Calculated properties

We ran r2SCAN+rVV10 on rev-vdW-DF2 geometries on an ordered monolayer of the thiol C4H10S (R-SH → RS* + H*, R = butyl, H* on a surface anion) on bare rutile TiO2(110) (remark: not checked against measurements; sensitive to the slab's thickness; a small difference, which magnifies errors; at one density or more, protons moved, so the layer isn't quite the equation's product) and found that its reaction energy per additional molecule as coverage goes from 2.61 to 3.49 nm⁻² (negative if favourable) is -1.4 eV.
When a Ga atom (bonded to 4 O; 3.75 Å from the defect) at an O vacancy (charge +2; the missing O was bonded to 1 In and 3 Zn; nearest metals Zn at 2.2 Å, In at 2.2 Å, Zn at 2.4 Å, Zn at 2.5 Å and Zn at 3.3 Å) in amorphous InGaZnO4 is calculated with DFT (r2SCAN) (remark: such values missed their lab check; a learned potential made the glass), the C_Q(⁷¹Ga) is -7.6 MHz and the EFG tensor asymmetry is 0.84.